compound & space group & system & theory & remark & result \\
\hline
Si(100)-(2×1), with one OH and one H on each dimer, and every OH on the same side of the row & - & band of the antisymmetric deformation of CH3 bonded to Si (6 modes per cell) at the reacting site after the step O-H* + SiMe3(NMe2) → O-SiMe3* + HNMe2, 1.2 nm² cell & GGA-PBEsol & the product may have lower forms & intensity-weighted mean harmonic frequency 1384 cm-1 \\
amorphous SiO2 with 4.1 OH/nm² & - & band of the symmetric C-H stretch of CH2 bonded to C and Si (mixed with the symmetric C-H stretch of CH2 bonded to two C; one mode per cell) at the reacting site after the step O-H* + Si(nPr)Cl3 → O-Si(nPr)Cl2* + HCl, simulation cell of 1.5 nm² & r2SCAN+rVV10 & such values missed their lab check in r2SCAN+rVV10; one small patch, and a learned potential made the glass; the product may have lower forms & band position (harmonic approximation) 2999 cm-1; Morse estimate of the anharmonic vibrational wave number 2870 cm-1; harmonic band position after H → D exchange 2182 cm-1 \\
(0001) face of beta-Si3N4 carrying 6.0 NH2 sites and 6.0 NH sites per nm² & - & band of the bend of NH bonded to two Si (the 3rd highest in wavenumber of 4 such; one mode per cell) at the reacting site after the step N-H* + Si(nPr)Cl3 → N-Si(nPr)Cl2* + HCl, simulation cell of 1.5 nm² & r2SCAN+rVV10 & such values missed their lab check in r2SCAN+rVV10; the product may have lower forms & band position (harmonic approximation) 1177 cm-1; harmonic band position after H → D exchange 1001 cm-1 \\
Si0.5Ge0.5(100)-(2×1), with one H on each dimer atom & - & band of the skeletal bend at Mo bonded to Cl, two O and Si (mixed with the Mo-Cl stretch of Cl bonded to Mo; one mode per cell) at the reacting site after the step Si-H* + MoO2Cl2 → Si-MoO2Cl* + HCl, 1.2 nm² cell & rev-vdW-DF2 & one random arrangement of the alloy; the product may have lower forms & band position (harmonic approximation) 309 cm-1 \\
gaseous FeOBr⁺ & - & quintet, cation of: bromooxoiron & ωB97X-D3(BJ) & - & harmonic wavenumber of normal mode 1 of 3 in order of increasing frequency 192 cm-1; harmonic wavenumber of normal mode 2 of 3 in order of increasing frequency 394 cm-1; harmonic wavenumber of normal mode 3 of 3 in order of increasing frequency 997 cm-1 \\
HfZrO4 & Pc & Si on Hf's site next to interstitial H, polar orthorhombic phase, Hf and Zr in alternate (001) planes, charge -1, C1 symmetry, local vibrational mode: the 3rd highest of 6, a bend or wag of H across its bond to Si & PBEsol at r2SCAN's lattice & - & harmonic wavenumber ν̃ 898 cm-1 \\
zinc oxide (ZnO) & - & vacancy–hydrogen defect pair (V_Zn–H_i), charge -1, Cs symmetry, local vibrational mode: the 2nd highest of 5 found about its light atoms, a bend or wag of H across its bond to O & RPBE at r2SCAN's lattice & further local modes may be missing & harmonic wavenumber ν̃ 862 cm-1 \\
bare Ru(0001) & - & band of the in-plane vibration of H bonded to three Ru (4 modes per cell) at the reacting site after the step H2 → H* + H* (H2 dissociates at a bond to H), 1.0 nm² cell & rev-vdW-DF2 & such values missed their lab check in r2SCAN+rVV10; the product may have lower forms & intensity-weighted mean harmonic frequency 773 cm-1 \\
hexagonal La2O3 & P-3m1 & Al on La's site, charge 0, C3 but nearly C3v symmetry, local vibrational mode: the highest of 3, 2-fold degenerate & RPBE at r2SCAN's lattice & its lab check passed, but had no case like this & harmonic wavenumber ν̃ 655 cm-1 \\
monoclinic hafnia & P21/c, no. 14 & calcium–hydrogen defect pair (Ca_Hf–H_i), charge -1, C1 symmetry, local vibrational mode: the 2nd highest of 3, a bend or wag of H across its bond to O & r2SCAN meta-GGA & - & harmonic wavenumber ν̃ 1255 cm-1; harmonic vibrational frequency of the deuterated defect (H → D) 903 cm-1 \\
IGZO (InGaZnO4) & P2/m, no. 10 & nitrogen–silicon defect pair (N_O–Si_Ga), Ga and Zn ordered in rows, charge +2, C1 symmetry, local vibrational mode: the highest of 3, shared by the defect's N and Si & RPBE at r2SCAN's lattice & its lab check passed, but had no case like this & harmonic wavenumber ν̃ 914 cm-1 \\
gallium nitride (GaN) & - & silicon–hydrogen defect pair (Si_Ga–H_i), charge 0, Cs symmetry, local vibrational mode: the 7th highest of 11, in a phonon gap & r2SCAN meta-GGA & its lab check passed, but had no case like this & harmonic wavenumber ν̃ 508 cm-1; harmonic LVM frequency ω with ³⁰Si instead of ²⁸Si as the defect Si atom 506 cm-1 \\
gaseous In(OH2) & - & name: aquaindium & ωB97X-D3(BJ) & - & harmonic wavenumber of normal mode 1 of 6 in order of increasing frequency 154 cm-1; harmonic wavenumber of normal mode 2 of 6 in order of increasing frequency 163 cm-1; harmonic wavenumber of normal mode 3 of 6 in order of increasing frequency 203 cm-1; harmonic wavenumber of normal mode 4 of 6 in order of increasing frequency 1611 cm-1; harmonic wavenumber of normal mode 5 of 6 in order of increasing frequency 3840 cm-1; harmonic wavenumber of normal mode 6 of 6 in order of increasing frequency 3949 cm-1 \\
4H-silicon carbide & - & silicon–fluorine defect pair (Si_C–F_i), 4H polytype, charge +1, Cs symmetry, local vibrational mode: the 2nd highest of 2, in a phonon gap & HSE06 at r2SCAN's lattice & its lab check passed, but had no case like this & harmonic wavenumber ν̃ 684 cm-1 \\
hydroxylated tetragonal SrTiO3(001), SrO-ended, with 3.3 OH that bridge two Sr and 3.3 lattice OH per nm² & - & band of the bend of OH bonded to two Sr (mixed with the skeletal bend at OH bonded to two Sr and Ti; 5 modes per cell), simulation cell of 1.2 nm² & rev-vdW-DF2 & such values missed their lab check in r2SCAN+rVV10; the real surface's full reconstruction is left out & intensity-weighted mean harmonic frequency 471 cm-1 \\
cuprite (copper(I) oxide) & - & nitrogen atom occupying an oxygen lattice site, charge -1, Td symmetry, local vibrational mode: the only one, 3-fold degenerate & RPBE at r2SCAN's lattice & its lab check passed, but had no case like this & harmonic wavenumber ν̃ 706 cm-1 \\
Ge(100)-(2×1) with the dangling bond of each dimer atom saturated by H & - & band of the rock of CH3 bonded to C (the 2nd highest in wavenumber of 4 such; 3 modes per cell) at the reacting site after the step Ge-H* + Hf(NEtMe)4 → Ge-Hf(NEtMe)3* + HNEtMe, simulation cell of 1.3 nm² & GGA-PBEsol & the product may have lower forms & intensity-weighted mean harmonic frequency 878 cm-1 \\
m-zirconium dioxide & - & carbon–niobium defect pair (C_O–Nb_Zr), charge -1, at a 4-fold site of O, C1 symmetry, local vibrational mode: the only one, mainly a stretch of Nb-C & RPBE at r2SCAN's lattice & its lab check passed, but had no case like this & harmonic wavenumber ν̃ 873 cm-1 \\
gaseous RuO2H & - & name: hydridodioxoruthenium & ωB97X-D3(BJ) & - & harmonic wavenumber of normal mode 1 of 6 in order of increasing frequency 254 cm-1; harmonic wavenumber of normal mode 2 of 6 in order of increasing frequency 304 cm-1; harmonic wavenumber of normal mode 3 of 6 in order of increasing frequency 720 cm-1; harmonic wavenumber of normal mode 4 of 6 in order of increasing frequency 1040 cm-1; harmonic wavenumber of normal mode 5 of 6 in order of increasing frequency 1072 cm-1; harmonic wavenumber of normal mode 6 of 6 in order of increasing frequency 2152 cm-1 \\
anatase TiO2 & I41/amd & interstitial H, charge +1, Cs symmetry, local vibrational mode: the highest of 2, mainly a stretch of O-H & RPBE at r2SCAN's lattice & - & harmonic wavenumber ν̃ 3508 cm-1 \\
AlN(0001) with H2O on one quarter of the topmost Al atoms and OH on all the others & - & band of the Al-O stretch of OH bonded to Al (mixed with the motion of the slab's own bonds; 8 modes per cell), simulation cell of 1.0 nm² & GGA-PBEsol & the slab has an unscreened polarization field & intensity-weighted mean harmonic frequency 683 cm-1 \\
gaseous MnOBr2⁻ & - & quintet, anion of: dibromooxomanganese & ωB97X-D3(BJ) & - & harmonic wavenumber of normal mode 1 of 6 in order of increasing frequency 63 cm-1; harmonic wavenumber of normal mode 2 of 6 in order of increasing frequency 85 cm-1; harmonic wavenumber of normal mode 3 of 6 in order of increasing frequency 131 cm-1; harmonic wavenumber of normal mode 4 of 6 in order of increasing frequency 218 cm-1; harmonic wavenumber of normal mode 5 of 6 in order of increasing frequency 281 cm-1; harmonic wavenumber of normal mode 6 of 6 in order of increasing frequency 508 cm-1 \\
gaseous RhF(OH) & - & name: fluoro(hydroxo)rhodium & ωB97X-D3(BJ) & - & harmonic wavenumber of normal mode 1 of 6 in order of increasing frequency 142 cm-1; harmonic wavenumber of normal mode 2 of 6 in order of increasing frequency 166 cm-1; harmonic wavenumber of normal mode 3 of 6 in order of increasing frequency 520 cm-1; harmonic wavenumber of normal mode 4 of 6 in order of increasing frequency 620 cm-1; harmonic wavenumber of normal mode 5 of 6 in order of increasing frequency 705 cm-1; harmonic wavenumber of normal mode 6 of 6 in order of increasing frequency 3914 cm-1 \\
bixbyite In2O3(111) hydroxylated to 3.4 bridging OH groups per nm² & - & band of the antisymmetric Hf-Cl stretch of Cl bonded to Hf (mixed with the skeletal bend at In bonded to six O; antisymmetric In-O stretch of OH bonded to three In; the lower in wavenumber of 2 such; one mode per cell) at the reacting site after the step O-H* + HfCl4 → O-HfCl3* + HCl, simulation cell of 1.8 nm² & r2SCAN+rVV10 & such values missed their lab check in r2SCAN+rVV10; the product may have lower forms; less sure, as it couples to atoms that were held & band position (harmonic approximation) 301 cm-1; harmonic band position after H → D exchange 298 cm-1 \\
rhombohedral LAO & R-3c, no. 167 & hydrogen interstitial defect, charge +1, C1 symmetry, local vibrational mode: the 3rd highest of 3, a bend or wag of H across its bond to O & RPBE at r2SCAN's lattice & - & harmonic wavenumber ν̃ 943 cm-1 \\
clean Mo(110) & - & band of the up-and-down vibration of H bonded to three Mo (mixed with the in-plane vibration of H bonded to three Mo; one mode per cell) at the reacting site after the step NH3 → NH2* + H* (NH3 dissociates at a bond to H), simulation cell of 1.1 nm² & GGA-PBEsol & such values missed their lab check in r2SCAN+rVV10; the product may have lower forms & band position (harmonic approximation) 1190 cm-1 \\
alpha-aluminum oxide & R-3c, no. 167 & carbon–zinc defect pair (C_Al–Zn_Al), charge 0, C1 symmetry, local vibrational mode: the 3rd highest of 3, mostly of atoms other than the defect's C & r2SCAN meta-GGA & its lab check passed, but had no case like this & harmonic wavenumber ν̃ 1050 cm-1 \\